Calculations on the interstitial O$_2$ molecule in InGaZnO$_4$ (amorphous, low density, 5.24 g/cm³) (q = 0, O$_2$ (triplet), no M–O bonds (M = metal)) with r2SCAN (remark: a learned potential made the glass) yield a O-O bond length of 1.205 Å, a highest harmonic wavenumber of the defect's atoms, with the host held of 1618 cm-1 and a mean Bader charge of that O of -0.01 e.